Computed values

[LDA] V3W3Mo (100) [No. 2], 9.2 Å thin film: work function = 4.4 eV